First-principles data

| formula | case | theory | remark | result |
|---|---|---|---|---|
| amorphous InGaZnO₄ generated with a cooling rate of 270 K/ps | O atom (bonded to 2 Ga and 1 Zn; 3.64 Å from the defect) at an O vacancy holding one H (charge +1; as H on metal; the missing O was bonded to 1 In, 1 Ga and 1 Zn; nearest metals Ga at 2.0 Å, In at 2.1 Å, Zn at 2.7 Å, In at 3.1 Å and Ga at 3.4 Å) | HSE06 on r2SCAN geometries | such values missed their lab check; a learned potential made the glass | ¹⁷O NMR quadrupolar coupling parameter C_Q 5.61 MHz |
| a-GaZnO (Ga:Zn = 2:1) | O atom (bonded to 2 Ga and 1 Zn; 2.53 Å from the defect) at an O vacancy holding two H (charge +2; as one H on metal and a hydroxyl; the missing O was bonded to 3 Ga; nearest metals Ga at 1.6 Å, Ga at 2.0 Å, Ga at 2.3 Å, Zn at 3.1 Å and Ga at 3.2 Å) | DFT (r2SCAN) | such values missed their lab check; a learned potential made the glass | ¹⁷O NMR quadrupolar coupling parameter C_Q 5.70 MHz; electric field gradient asymmetry parameter 0.78 |
| non-crystalline In–Ga–Zn oxide with [In]:[Ga]:[Zn] = 2:1:1 | O atom (bonded to 2 In, 1 Ga and 1 Zn at 1.85 to 2.27 Å), pristine structure from quench run 7 | r2SCAN with semicore states | such values missed their lab check; a learned potential made the glass | ¹⁷O NMR quadrupolar coupling parameter C_Q 1.20 MHz |
| non-crystalline In–Ga–Zn oxide with [In]:[Ga]:[Zn] = 5:1:6 | O atom (bonded to 1 In, 1 Ga and 2 Zn; 3.32 Å from the defect) at an O vacancy holding two H (charge +2; as one H on metal and a hydroxyl; the missing O was bonded to 1 In and 3 Zn; nearest metals Zn at 1.8 Å, In at 2.0 Å, Zn at 2.4 Å, Zn at 2.4 Å and In at 3.6 Å) | DFT (r2SCAN) | such values missed their lab check; a learned potential made the glass; includes a lasting rearrangement of the glass | ¹⁷O NMR quadrupolar coupling parameter C_Q -3.16 MHz; electric field gradient asymmetry parameter 0.46 |
| non-crystalline In–Ga–Zn oxide with [In]:[Ga]:[Zn] = 4:2:3 | O atom (bonded to 1 In, 1 Ga and 1 Zn at 1.83 to 2.05 Å), pristine structure from quench run 2 | DFT (r2SCAN) | such values missed their lab check; a learned potential made the glass | ¹⁷O NMR quadrupolar coupling parameter C_Q 4.08 MHz; electric field gradient asymmetry parameter 0.81 |
| non-crystalline In–Ga–Zn oxide with [In]:[Ga]:[Zn] = 10:1:1 | O atom (neighbours Zn at 2.02 Å (which has 4 O), In at 2.15 Å (5 O), In at 2.17 Å (5 O), In at 2.22 Å (6 O); H at 2.26 Å; 2.26 Å from the defect) at interstitial H (charge -1; as H on metal; nearest metals In at 1.7 Å, In at 2.2 Å, Zn at 2.3 Å, Zn at 3.4 Å and In at 3.5 Å) | DFT (r2SCAN) | such values missed their lab check; a learned potential made the glass; usually not the lowest form at this charge; includes a lasting rearrangement of the glass | ¹⁷O NMR quadrupolar coupling parameter C_Q -2.57 MHz; electric field gradient asymmetry parameter 0.14 |
| non-crystalline In–Ga–Zn oxide with [In]:[Ga]:[Zn] = 5:1:3 | O atom (bonded to 3 In and 1 Zn; to 3 In without the defect; 3.89 Å from the defect) at an O vacancy (charge +2; the missing O was bonded to 2 In, 1 Ga and 1 Zn; nearest metals In at 2.3 Å, In at 2.3 Å, Zn at 2.5 Å, Ga at 2.9 Å and In at 3.3 Å) | HSE06 on r2SCAN geometries | such values missed their lab check; a learned potential made the glass; the structure isn't a minimum in HSE06; includes a lasting rearrangement of the glass | ¹⁷O NMR quadrupolar coupling parameter C_Q -2.75 MHz |
| non-crystalline In–Ga–Zn oxide with [In]:[Ga]:[Zn] = 2:2:1 | O atom (bonded to 1 In, 1 Ga and 1 Zn; 2.56 Å from the defect) at interstitial H (charge -1; as H on metal; nearest metals In at 1.8 Å, In at 1.9 Å, Ga at 2.7 Å, Ga at 3.2 Å and In at 3.4 Å) | DFT (r2SCAN) | such values missed their lab check; a learned potential made the glass; usually not the lowest form at this charge | ¹⁷O NMR quadrupolar coupling parameter C_Q 5.74 MHz; electric field gradient asymmetry parameter 0.12 |
| non-crystalline In–Ga–Zn oxide with [In]:[Ga]:[Zn] = 1:3:2 | O atom (bonded to 2 In and 1 Ga; 2.66 Å from the defect) at an O vacancy holding one H (charge +1; as H on metal; the missing O was bonded to 1 In and 2 Ga; nearest metals Ga at 1.8 Å, In at 2.1 Å, Ga at 2.8 Å, Ga at 3.2 Å and Ga at 3.2 Å) | DFT (r2SCAN) | such values missed their lab check; a learned potential made the glass | ¹⁷O NMR quadrupolar coupling parameter C_Q 6.16 MHz; electric field gradient asymmetry parameter 0.72 |
| amorphous form of Ga₂O₃ | O atom (bonded to 4 Ga; 2.70 Å from the defect) at interstitial H (charge -1; as a hydroxyl; nearest metals Ga at 2.3 Å, Ga at 2.5 Å, Ga at 2.6 Å, Ga at 2.9 Å and Ga at 3.2 Å) | LAK on r2SCAN geometries | such values missed their lab check; a learned potential made the glass; metals trap two of the electrons, and in HSE06 such forms are almost never as stable as charge +1; includes a lasting rearrangement of the glass | ¹⁷O NMR quadrupolar coupling parameter C_Q -2.59 MHz |
| a-InZnO (In:Zn = 1:1) | O atom (bonded to 2 In and 2 Zn; 3.85 Å from the defect) at an O vacancy (charge +2; the missing O was bonded to 3 In and 2 Zn; nearest metals In at 2.0 Å, In at 2.4 Å, Zn at 2.5 Å, Zn at 2.7 Å and In at 2.7 Å) | LAK on r2SCAN geometries | such values missed their lab check; a learned potential made the glass | ¹⁷O NMR quadrupolar coupling parameter C_Q 2.93 MHz |
| a-InGaO (In:Ga = 3:1) | O atom (bonded to 4 In; 3.07 Å from the defect) at an O vacancy holding one H (charge +1; as H on metal; the missing O was bonded to 3 In; nearest metals In at 2.0 Å, In at 2.1 Å, In at 2.2 Å, In at 3.7 Å and In at 3.7 Å) | DFT (r2SCAN) | such values missed their lab check; a learned potential made the glass | ¹⁷O NMR quadrupolar coupling parameter C_Q -2.59 MHz; electric field gradient asymmetry parameter 0.60 |
| a-InZnO (In:Zn = 1:3) | O atom (bonded to 3 In and 1 Zn; to 3 In and 2 Zn without the defect; 2.68 Å from the defect) at an O vacancy holding two H (charge 0; as two H on metals; the missing O was bonded to 3 In and 1 Zn; nearest metals In at 2.1 Å, Zn at 2.1 Å, In at 2.2 Å, In at 2.6 Å and Zn at 2.9 Å) | HSE06 on r2SCAN geometries | such values missed their lab check; a learned potential made the glass | ¹⁷O NMR quadrupolar coupling parameter C_Q 5.43 MHz |
| a-InZnO (In:Zn = 1:5) | O atom (bonded to 1 In and 4 Zn; 2.71 Å from the defect) at an O vacancy holding two H (charge 0; as two H on metals; the missing O was bonded to 3 In; nearest metals In at 2.0 Å, In at 2.3 Å, In at 2.8 Å, Zn at 3.5 Å and Zn at 3.6 Å) | HSE06 on r2SCAN geometries | such values missed their lab check; a learned potential made the glass | ¹⁷O NMR quadrupolar coupling parameter C_Q 1.67 MHz |
| a-InGaO (In:Ga = 2:1) | O atom (bonded to 3 In and 1 Ga at 2.13 to 2.23 Å), pristine structure from quench run 2 | HSE06 on r2SCAN geometries | such values missed their lab check; a learned potential made the glass | ¹⁷O NMR quadrupolar coupling parameter C_Q 2.90 MHz |
| non-crystalline In–Ga–Zn oxide with [In]:[Ga]:[Zn] = 1:1:2 | O atom (bonded to 2 In and 1 Zn; 3.61 Å from the defect) at an O vacancy (charge +2; the missing O was bonded to 1 Ga and 2 Zn; nearest metals Zn at 1.9 Å, Zn at 2.1 Å, Ga at 2.6 Å, Ga at 3.1 Å and Zn at 3.2 Å) | HSE06 on r2SCAN geometries | such values missed their lab check; a learned potential made the glass | ¹⁷O NMR quadrupolar coupling parameter C_Q 5.41 MHz |
| a-InZnO (In:Zn = 5:1) | O atom (bonded to 3 In and 1 Zn at 2.05 to 2.28 Å), pristine structure from quench run 2 | LAK on r2SCAN geometries | such values missed their lab check; a learned potential made the glass | ¹⁷O NMR quadrupolar coupling parameter C_Q 2.91 MHz |
| a-GaZnO (Ga:Zn = 5:1) | O atom (bonded to 2 Ga and 1 Zn; 3.28 Å from the defect) at an O vacancy (charge +2; the missing O was bonded to 3 Ga; nearest metals Ga at 2.3 Å, Ga at 2.3 Å, Ga at 2.6 Å, Ga at 2.8 Å and Ga at 3.5 Å) | LAK on r2SCAN geometries | such values missed their lab check; a learned potential made the glass | ¹⁷O NMR quadrupolar coupling parameter C_Q 4.57 MHz |
| non-crystalline In–Ga–Zn oxide with [In]:[Ga]:[Zn] = 4:1:1 | O atom (bonded to 2 In and 2 Zn; 3.53 Å from the defect) at interstitial H (charge +1; as a hydroxyl; nearest metals In at 2.3 Å, In at 2.6 Å, Zn at 2.6 Å, In at 2.6 Å and In at 2.8 Å) | LAK on r2SCAN geometries | such values missed their lab check; a learned potential made the glass | ¹⁷O NMR quadrupolar coupling parameter C_Q -2.48 MHz |
| amorphous form of In₂O₃ | O atom (bonded to 4 In at 2.07 to 2.47 Å), pristine structure from quench run 1 | r2SCAN with semicore states | such values missed their lab check; a learned potential made the glass | ¹⁷O NMR quadrupolar coupling parameter C_Q 5.55 MHz |
| non-crystalline In–Ga–Zn oxide with [In]:[Ga]:[Zn] = 3:1:2 | O atom (bonded to 3 In and 1 Zn at 1.90 to 2.27 Å), pristine structure from quench run 6 | r2SCAN with semicore states | such values missed their lab check; a learned potential made the glass; the sign means little, as η is near 1 | ¹⁷O NMR quadrupolar coupling parameter C_Q -1.53 MHz |